Simulation summary

GAM run on CuRhF6 (space group P-31c) finished: net magnetic moment = 0.25 μB per atom